| Formula | Space group | Functional | Result |
|---|---|---|---|
| orthorhombic PtLu | Pnma | DFT-r2SCAN | interband ε2 (3 eV) 14; interband ε2 (5 eV) 8.7 |
| Pd5Ag4Zn | P4/mmm | DFT-r2SCAN | interband ε2 (0.5 eV) 14; interband ε2 (0.75 eV) 15; interband ε2 (1 eV) 17; interband ε2 (1.25 eV) 15; interband ε2 (1.5 eV) 15; interband ε2 (2 eV) 14 |